{"compound": "(112̄0) B₂NP surface", "space_group": "R3m, #160", "system": "7.3 Å thick", "method": "r2SCAN", "E_vac − E_CBM [eV]": 4.6}
{"compound": "(112̄0) KAsSeO₆ surface", "space_group": "P312, #149", "system": "7.3 Å thick", "method": "MS-B86bl", "E_vac − E_CBM [eV]": 4.2}